Computed values

compound  symmetry  method  result  measured
spinel cadmium indium sulfide  -  BLYP  E_f -0.60 eV/atom  -
cubic CeOs4P12  Im-3  DFT (PBEsol)  E_f -0.71 eV/atom  -
Na2CdSnS4  C2  PBE+D3  mean atomic volume 25.8 Å³ per atom  -
gallium nitride (GaN)  -  PBE0  E_f -0.57 eV/atom  formation enthalpy -160 kJ/mol